formula; case; method; remark; E_ads − E_ads(clean surface), positive if weaker [eV]
B-precovered Ir(111) (21.3 B per nm²) with adsorbed IrCl(CO)3; in-plane cell area 1.03 nm²; r2SCAN+rVV10//rev-vdW-DF2; "the same calculation in rev-vdW-DF2 missed its lab check on clean surfaces; the surface itself rearranges; an adsorbed state may be short-lived; it may split as it lands; the search may have missed a lower arrangement of the layer"; 1.24
SiH3CH3 on Co/Si-terminated CoSi(100) with 6.8 preadsorbed CH3 per nm²; in-plane cell area 1.17 nm²; rev-vdW-DF2; "this method missed its lab check on clean surfaces; it may split as it lands"; 0.77
Al(CH3)3 on Al-terminated RuAl(100) with 11.2 preadsorbed CO per nm²; in-plane cell area 1.07 nm²; RPBE//rev-vdW-DF2; "the same calculation in rev-vdW-DF2 missed its lab check on clean surfaces; it may split as it lands; it binds differently on the clean surface"; 0.68
SiH2I2 adsorbed on Si-terminated CoSi2(111) precovered with 2.7 Me-amd per nm²; 1.49 nm² cell, Me-amd: N,N'-dimethylacetamidinate; r2SCAN+rVV10//rev-vdW-DF2; "the same calculation in rev-vdW-DF2 missed its lab check on clean surfaces; the layer has a lower arrangement that the search missed; the clean surface's cell may differ in width"; -0.18
Rh(C2H4)2(O2C5H7) adsorbed on Zn-precovered Rh(111) at 15.9 Zn nm⁻²; 1.57 nm² cell, acac: acetylacetonate; optB88-vdW//rev-vdW-DF2; "the same calculation in rev-vdW-DF2 missed its lab check on clean surfaces; it may split as it lands; it binds differently on the clean surface"; 1.46
Si3H8 adsorbate on tetragonal MoSi2(112) (Si termination) precovered with (CH3)3CN at 2.4 nm⁻²; in-plane cell area 1.65 nm²; rev-vdW-DF2; "this method missed its lab check on clean surfaces; the clean surface's cell may differ in width"; 0.14
NH2 on the (321) surface of molybdenum precovered with 1.2 C6H6 species per nm²; in-plane cell area 1.67 nm²; optB88-vdW//rev-vdW-DF2; "the same calculation in rev-vdW-DF2 missed its lab check on clean surfaces; the clean surface's cell may differ in width"; 0.02
SiH3Cl adsorbed on Si-terminated TaSi2(10-12) precovered with 7.9 Br per nm²; 1.53 nm² cell; RPBE//rev-vdW-DF2; "the same calculation in rev-vdW-DF2 missed its lab check on clean surfaces; the surface itself rearranges; an adsorbed state may be short-lived; it may split as it lands; the layer has a lower arrangement that the search missed; may include a further rebuilding of the surface; it binds differently on the clean surface"; 0.30
MoCl4 on Si-precovered (8.9 nm⁻²), Si-terminated Mo3Si(110); in-plane cell area 1.35 nm²; RPBE//rev-vdW-DF2; "the same calculation in rev-vdW-DF2 missed its lab check on clean surfaces; it may split as it lands"; 0.93
AlH(CH3)* on Al–Sc-terminated Al3Sc(111) with 3.0 preadsorbed Cp groups per nm²; in-plane cell area 2.03 nm²; r2SCAN+rVV10//rev-vdW-DF2; "the same calculation in rev-vdW-DF2 missed its lab check on clean surfaces; the surface itself rearranges; an adsorbed state may be short-lived; may include a further rebuilding of the surface; the clean surface's cell may differ in width"; 0.14
COOH* on Ru(0001) at an acac precoverage of 2.5 nm⁻²; 1.59 nm² cell, acac: acetylacetonate; r2SCAN+rVV10//rev-vdW-DF2; "the same calculation in rev-vdW-DF2 missed its lab check on clean surfaces; the clean surface's cell may differ in width"; 0.13
PtF6 on PtSi(011) (axes b < a < c), Si termination, precovered with 17.7 Pt per nm²; in-plane cell area 1.58 nm²; rev-vdW-DF2; "this method missed its lab check on clean surfaces; an adsorbed state may be short-lived; it may split as it lands"; 2.70
HI adsorbed on Si-terminated NbSi2(10-12) precovered with 9.8 Si per nm²; 1.53 nm² cell; r2SCAN+rVV10//rev-vdW-DF2; "the same calculation in rev-vdW-DF2 missed its lab check on clean surfaces; an adsorbed state may be short-lived; it binds differently on the clean surface"; 0.05
Ti(N(CH3)2)3Cp adsorbed on Si-terminated C54-TiSi2(111) precovered with 4.4 I per nm²; in-plane cell area 1.82 nm²; r2SCAN+rVV10//rev-vdW-DF2; "the same calculation in rev-vdW-DF2 missed its lab check on clean surfaces; it binds differently on the clean surface"; 0.76
RhF6 adsorbed on Si-terminated MnP-type RhSi(011) (axes b < a < c) precovered with 7.6 I per nm²; 1.58 nm² cell; r2SCAN+rVV10//rev-vdW-DF2; "the same calculation in rev-vdW-DF2 missed its lab check on clean surfaces; the layer rearranges into a higher form than its reference, and a lower one may exist; it may split as it lands"; 2.13
Ni(CO)4_ad on the NiAl(110) facet terminated by both Al and Ni in the presence of 12.8 preadsorbed aluminum atoms per nm²; in-plane cell area 0.94 nm²; optB88-vdW//rev-vdW-DF2; "the same calculation in rev-vdW-DF2 missed its lab check on clean surfaces; the surface itself rearranges; an adsorbed state may be short-lived; the clean surface was searched harder than the layer"; 0.72
SiCl4 on Ni/Si-terminated NiSi(111) at an EtCp precoverage of 1.9 per nm²; in-plane cell area 1.54 nm²; optB88-vdW//rev-vdW-DF2; "the same calculation in rev-vdW-DF2 missed its lab check on clean surfaces; the clean surface's cell may differ in width"; -0.11
Al(CH3)3 adsorbed on an aluminum-terminated Al3Ta(110) slab precovered with 7.2 bromine atoms per nm²; in-plane cell area 1.4 nm²; r2SCAN+rVV10//rev-vdW-DF2; "the same calculation in rev-vdW-DF2 missed its lab check on clean surfaces; the surface itself rearranges; the layer rearranges into a lower form than its reference; an adsorbed state may be short-lived; the layer has a lower arrangement that the search missed; may include a further rebuilding of the surface; it binds differently on the clean surface"; 0.72
Ni(CH2CHCH2)Cp adsorbed on Ni-terminated δ-Ni2Si(100) (axes b < a < c) precovered with 7.6 H per nm²; 1.05 nm² cell; rev-vdW-DF2; "this method missed its lab check on clean surfaces; it binds differently on the clean surface"; 1.35